Calculated properties

orthorhombic Rb2S4Zn3(001) (Ibam), terminated by a half-occupied layer of Rb, with 2 S beneath by r2SCAN → outward relaxation of surface Rb atoms relative to the slab center -0.50 Å
tetragonal BiIn2Se4 (P4/nnc), H interstitial, in the growth environment that most promotes this defect by r2SCAN+rVV10 with HSE06 band edges → charge-state +1 formation energy (EF at the VB maximum) 0.39 eV, charge-state 0 formation energy (EF at the VB maximum) 1.64 eV, charge-state -1 formation energy (EF at the VB maximum) 3.34 eV
(BixSb1−x)2S3 (x = 0.375) (Pnma), disordered solid solution by HSE06 → calculated band gap in the presence of spin-orbit coupling 1.68 eV, calculated minimum direct band gap 1.96 eV, calculated band gap bowing parameter 0.15 eV, bowing parameter b (with SOC) 0.50 eV
orthorhombic BeCdSe2 (Pna21), Li incorporated on the Cd sublattice by r2SCAN with HSE06 band edges (remark: further charges may be stable) → unpaired-spin count for q = 0 1, unpaired-spin count for q = -1 0.00
pre-perovskite O3PbTi (I4/m), Tl incorporated on the Pb sublattice, in the growth environment that most promotes this defect by r2SCAN with HSE06 band edges → defect formation energy at mid-gap 0.28 eV
FeGa2(PO4)3 (C2), (10-1) surface, ending in O over O and GaPO2, from the bulk band edges by r2SCAN+U → ionization potential (IP) 8.2 eV
trigonal BiNiO6Te(10-10) (P-31c), terminated by Ni (out of NiTe), with 2 O, 2 O, Te (out of NiTe) and Bi2O4 beneath by r2SCAN → on-site magnetic moment μ of the outermost Ni atoms 0.80 Bohr magnetons
delafossite CuInO2(01-15) (R-3m), terminated by a half-occupied layer of Cu, with InO2 beneath, from the bulk band edges by r2SCAN → electron affinity (EA) 4.1 eV